Sn<sub>4</sub>Hf<sub>3</sub>ZrS<sub>12</sub> [Pm, #6] / CAM-B3LYP / theoretical band gap 4.57 eV
(001)-oriented Rb<sub>2</sub>K<sub>2</sub>OBr<sub>2</sub> surface [I4/mmm, #139], 8.6 Å thick film / r2SCAN+D4 / theoretical band gap 1.64 eV
CdZnPbGeAs<sub>4</sub> [I-4, #82] / SG4 / theoretical band gap 0.00 eV
(11-20)-oriented SrCa<sub>2</sub>Zn<sub>2</sub>Si<sub>2</sub> surface [R-3m, #166], 10.4 Å thick film / r2SCAN+SOC / theoretical band gap 0.00 eV
MgCdS2 [Pmc21] / HSE06 / theoretical band gap 3.25 eV
(010)-oriented IrSiTe surface [P2<sub>1</sub>/c, #14], 9.4 Å thick film / LDA (remark: doubtful: the gap is so narrow that the bands may be crossed or inverted) / theoretical band gap 0.02 eV
(10-10)-oriented Li<sub>2</sub>TeF<sub>6</sub> surface [P-31m, #162], 13.1 Å thick film / HSEsol / theoretical band gap 5.39 eV
ScPtGe [Pnma], (001) surface, 3.7 Å film / HSE06 / theoretical band gap 0.00 eV